Computed values

OFR2 predicts that v_{Se} (q = 0) (site 3 of 3) in hexagonal TaWSSe3 (P-6m2) (pure-element reservoirs, 36-atom supercell) (remark: doubtful: it includes the strain energy of another functional's geometry) has a formation energy of 3.38 eV.

optB88-vdW gives Hf_{i} (q = 0) in orthorhombic Sc14HfTi (Amm2) (pure-element reservoirs, 32-atom supercell) (remark: doubtful: it includes the strain energy of another functional's geometry) a formation energy of 1.55 eV.